Calculations on AuSbBiCl (P3m1) with PBE+D3(BJ) yield a volume of 25.3 Å³/atom.
With DFT (r2SCAN), we obtain for LuAl5 (P6/mmm) a DOS within ~0.2 eV of EF of 0.514 states/eV per atom.
Calculations on Li2TaVN4 (C2/m) with DFT (LDA) yield a ρ_calc of 6.798 g/cm3, an average nearest-neighbor distance of 2.014 Å, an a of 9.950 Å, a cell parameter along the b axis of 2.946 Å, a cell length c of 5.097 Å and an interaxial angle β in the conventional cell of 99.37 deg.
Calculations on Hg6S5Se (P3m1) with DFT-PBEsol yield a volume of 26.1 Å³/atom.
With HSE06@PBE, we obtain for SrAgSF (P4/nmm) (-3.6% uniaxial strain along [001]) a computed minimum direct band gap of 2.404 eV.
Calculations on MoWO5 (I4mm) with revPBE yield a DOS within ~0.2 eV of EF of 0.389 states/eV per atom.
With DFT-PBE, we obtain for ordered Al1.5Ga0.5O3 (Cm) (+3% biaxial strain parallel to (010)) a volume of 10.5 Å³/atom.
With DFT (r2SCAN), we obtain for beta-disilver telluride (P21/c) (ε_biax = -4.5% in the (010) plane, all other strains zero) a ΔE vs. the undeformed cell of 51.76 meV/atom and a mean biaxial stress (tension positive) of -9.045 GPa.
With DFT-PBEsol, we obtain for ordered AlP0.25As0.75 (Cm) a static εr of 11.3.
Calculations on ordered TiSi0.5Ge0.5 (Pmma) (+1% biaxial strain parallel to (010)) with DFT (r2SCAN) yield a DOS within ~0.2 eV of EF of 0.392 states/eV per atom, a ΔE vs. the undeformed cell of 2.054 meV/atom and a mean biaxial stress (tension positive) of 1.831 GPa.
Calculations on InCu7O4 (C2/m) (+1.5% biaxial strain parallel to (001)) with DFT-PBEsol yield a longest Cu bond length in the first coordination shell of 1.847 Å and a perpendicular strain ε⊥ along the (001) normal of -2.412 %.
Calculations on PbSiO3 (Pm-3m) (+2.25% shear strain between [001] and [110]) with DFT (LDA) yield a ΔE vs. the undeformed cell of 3.487 meV/atom and a stress in shear of 5.021 GPa.
Calculations on ordered In0.5Al0.5N (P3m1) (-1% biaxial strain parallel to (0001)) with PBE+D3(BJ) yield a ΔE vs. the undeformed cell of 2.583 meV/atom and a mean biaxial stress (tension positive) of -3.248 GPa.
With CHGNet 0.3.0 (machine-learned potential), we obtain for YPtBi (F-43m) a min. optical phonon freq. at Γ (imag. as negative) of 72.86 cm⁻¹.
Calculations on ordered AlP0.5As0.5 (R3m) (-0.5% biaxial strain parallel to (0001)) with PET-OMat-S (machine-learned potential) yield a ΔE vs. the undeformed cell of 0.553 meV/atom and a mean biaxial stress (tension positive) of -0.823 GPa.
With DFT (r2SCAN), we obtain for NaNiMnO4 (Imma) a net spin moment of 0.57 μB/atom.
With DFT (LDA), we obtain for WTa3SeTe7 (Pm) a DOS within ~0.4 eV of EF of 0.539 states/eV per atom.
Calculations on In2GaPAs2 (Cm) (-1% biaxial strain parallel to (001)) with SevenNet-l3i5 (machine-learned potential) (remark: without LO-TO splitting) yield a maximum zone-center phonon frequency (no LO-TO splitting) of 335 cm⁻¹.
With DFT-PBE, we obtain for Mn6Ni2CN (P4/mmm) a volume of 11.3 Å³/atom.
With DFT-PBEsol, we obtain for Ti7NbN8 (C2/m) ([100] axis strained uniaxially by -1%) a DOS within ~0.4 eV of EF of 0.415 states/eV per atom, a ΔE vs. the undeformed cell of 1.214 meV/atom and an applied uniaxial stress (σ > 0 for tension) of -4.069 GPa.
Calculations on Mo4Se4TeS3 (Cm) with r2SCAN+D3(BJ)-ATM (remark: doubtful) yield an electron effective mass of 0.58 m₀.
With DFT-PBE, we obtain for Cd2ZnS2Se (P3m1) (remark: without LO-TO splitting) a maximum zone-center phonon frequency (no LO-TO splitting) of 303 cm⁻¹.
Calculations on Ti2Ag (I4/mmm) with DFT-PBEsol yield a min. optical phonon freq. at Γ (imag. as negative) of 131.3 cm⁻¹.
With DFT-PBEsol, we obtain for Mn2FePtPd4 (Pmm2) (using the Mn2FePtNi4 cell parameters) a DOS within ~0.2 eV of EF of 1.033 states/eV per atom, a spin polarization near the Fermi level of 40.81 % and a maximum local spin moment of 3.212 μB.
Calculations on SrAl2TiO6 (P4/mmm) with DFT-PBEsol yield a heat of formation of -2.70 eV atom⁻¹.
With DFT-PBEsol, we obtain for MgSnAs2 (R3m) (-4.5% uniaxial strain along [0001], other dimensions held) a ΔE vs. the undeformed cell of 12.41 meV/atom and an applied uniaxial stress (σ > 0 for tension) of -3.195 GPa.
Calculations on Ru2Ir2Cu3Al7 (P4mm) (-2.4% biaxial strain in the (100) plane) with PET-OMAD-S (machine-learned potential) yield a ΔE vs. the undeformed cell of 11.46 meV/atom and a mean biaxial stress (tension positive) of -5.927 GPa.
With GW (G₀W₀@PBE), we obtain for wurtzite AlSb (P63mc) a computed minimum direct band gap of 1.698 eV. Experimentally, AlSb (F-43m) has a smallest direct gap of 2.15 eV.
With PET-OMAD-S (machine-learned potential), we obtain for Zr4C3N (R-3m) (ε_biax = -2.25% in the (0001) plane, all other strains zero) a ΔE vs. the undeformed cell of 21.86 meV/atom and a mean biaxial stress (tension positive) of -13.04 GPa.
With PET-OMat-S (machine-learned potential), we obtain for Ta2MnFe (P4/mmm) a bulk modulus K of 215 GPa.
Calculations on K2InNiP2 (Cmce) with DFT-PBE yield a net spin moment of 0.00 μB/atom.
Calculations on FeSbTe4 (P2/m) (applied [010]–[001] shear of +1.8%) with rev-vdW-DF2 yield a DOS within ~0.2 eV of EF of 0.576 states/eV per atom, a ΔE vs. the undeformed cell of 1.001 meV/atom and a stress in shear of 0.663 GPa.